Calculated properties

monoclinic Al3InS6 (space group Cm, monoclinic)
functional: CAM-B3LYP
theoretical min. direct gap: 6.212 eV

cubic Zr6AuGa (space group Pm-3, cubic)
functional: TM
atomic volume: 20.4 Å³/atom